{"compound": "RbMgIrCl6", "space_group": "P312", "system": "neutral H interstitial, 27-atom cell, from the pure elements", "method": "SevenNet-0+D3(BJ) (machine-learned potential)", "ΔEf [eV]": 0.00}
{"compound": "MgAu6", "space_group": "P4/mmm", "system": "neutral Au vacancy (12-fold site), 28-atom cell, Mg-rich", "method": "MACE-MPA-0 (machine-learned potential)", "ΔEf [eV]": 0.16}
{"compound": "ordered Hg0.25Zn0.75S", "space_group": "R3m", "system": "neutral Hg-on-Zn antisite defect (site 2 of 6), 48-atom supercell, referenced to the pure elements", "method": "r²SCAN", "ΔEf [eV]": 1.59}
{"compound": "Pt3TeS2Se3", "space_group": "P3m1", "system": "neutral Se vacancy (site 1 of 3), 36-atom cell, from the pure elements", "method": "SevenNet-0 (machine-learned potential)", "remark": "doubtful: it includes the strain energy of another functional's geometry", "ΔEf [eV]": 0.69}
{"compound": "ordered PbSe0.5Te0.5", "space_group": "I4_1/amd", "system": "neutral Se-on-Pb antisite defect, 32-atom supercell, referenced to the pure elements", "method": "PET-OMat-S (machine-learned potential)", "ΔEf [eV]": 1.90}
{"compound": "rubidium copper trichloride (RbCuCl3)", "space_group": "I4/mmm", "system": "neutral Rb-site vacancy, 40-atom supercell, referenced to the pure elements", "method": "GGA-PBEsol", "ΔEf [eV]": 4.56}
{"compound": "sodium iodate (NaIO3)", "space_group": "Pnma", "system": "neutral O-site vacancy (site 2 of 2), 40-atom supercell, referenced to the pure elements", "method": "HSE", "remark": "doubtful: two programs disagree under PBEsol", "ΔEf [eV]": 1.65}
{"compound": "Cd6ZnTe7", "space_group": "R3m", "system": "neutral Te-site vacancy (site 7 of 7), 42-atom supercell, referenced to the pure elements", "method": "r2SCAN+rVV10", "remark": "doubtful: it includes the strain energy of another functional's geometry", "ΔEf [eV]": 3.03}
{"compound": "SrLa2ZrO6", "space_group": "R3", "system": "neutral Sr-on-La antisite defect (site 1 of 2), 70-atom supercell, referenced to the pure elements", "method": "HSE", "remark": "doubtful: it includes the strain energy of another functional's geometry", "ΔEf [eV]": 4.82}
{"compound": "KTaN2", "space_group": "I-42d", "system": "neutral Ta vacancy, 32-atom cell, from the pure elements", "method": "r²SCAN", "ΔEf [eV]": 14.10}
{"compound": "ScNi2P2", "space_group": "P-3m1", "system": "neutral Ni-site vacancy, 30-atom supercell, referenced to the pure elements", "method": "GGA-PBEsol", "ΔEf [eV]": 1.80}
{"compound": "YRh6Si4", "space_group": "P-6m2", "system": "neutral Rh-site vacancy (4-fold site), 33-atom supercell, referenced to the pure elements", "method": "AM05", "remark": "doubtful: it includes the strain energy of another functional's geometry", "ΔEf [eV]": 2.42}
{"compound": "Li2CaZrAs4", "space_group": "P4mm", "system": "neutral As-on-Li antisite defect, 32-atom supercell, referenced to the pure elements", "method": "r²SCAN", "ΔEf [eV]": 1.60}
{"compound": "Na3Ba3PBi2", "space_group": "P31m", "system": "neutral interstitial F, 27-atom supercell, referenced to the pure elements", "method": "HSE", "remark": "doubtful: it includes the strain energy of another functional's geometry", "ΔEf [eV]": -3.86}
{"compound": "Mg2InVO6", "space_group": "R3", "system": "neutral In vacancy, 40-atom cell, from the pure elements", "method": "HSE", "remark": "doubtful: it includes the strain energy of another functional's geometry", "ΔEf [eV]": 7.12}
{"compound": "CaTi2IrO8", "space_group": "Cmmm", "system": "neutral O-site vacancy (next to 2 Ti), 24-atom supercell, referenced to the pure elements", "method": "r²SCAN", "ΔEf [eV]": 0.74}
{"compound": "InNiSb", "space_group": "F-43m", "system": "neutral Sb-site vacancy, 24-atom supercell, referenced to the pure elements", "method": "HSE", "remark": "doubtful: it includes the strain energy of another functional's geometry", "ΔEf [eV]": 1.58}
{"compound": "Ru8GeSi7", "space_group": "P4/mmm", "system": "neutral Si vacancy (site 3 of 5), 32-atom cell, from the pure elements", "method": "MS-B86bl", "remark": "doubtful: it includes the strain energy of another functional's geometry", "ΔEf [eV]": 1.44}
{"compound": "ScAu4Zn3", "space_group": "P4/mmm", "system": "neutral Sc-on-Au antisite defect, 32-atom supercell, referenced to the pure elements", "method": "GGA-PBEsol", "ΔEf [eV]": -0.08}
{"compound": "Rb2Li2ZrTe4", "space_group": "C2", "system": "neutral Li-on-Zr antisite defect, 36-atom supercell, referenced to the pure elements", "method": "HSE", "remark": "doubtful: it includes the strain energy of another functional's geometry", "ΔEf [eV]": 2.98}
{"compound": "Y3ZnAl2", "space_group": "P4/mmm", "system": "neutral Al-site vacancy, 24-atom supercell, referenced to the pure elements", "method": "GGA-PBEsol", "ΔEf [eV]": 1.57}
{"compound": "Sc2Pd3Sn2", "space_group": "R3m", "system": "neutral Pd vacancy (14-fold site), 28-atom cell, from the pure elements", "method": "SOGGA", "remark": "doubtful: it includes the strain energy of another functional's geometry", "ΔEf [eV]": 1.21}
{"compound": "Ti3Rh2NiGaAl2", "space_group": "Amm2", "system": "neutral Ti vacancy (site 2 of 2), 27-atom cell, from the pure elements", "method": "GGA-PBEsol", "ΔEf [eV]": 3.13}
{"compound": "Cs2LiYI6", "space_group": "Fm-3m", "system": "neutral Li-site vacancy, 40-atom supercell, referenced to the pure elements", "method": "SevenNet-0 (machine-learned potential)", "ΔEf [eV]": 1.35}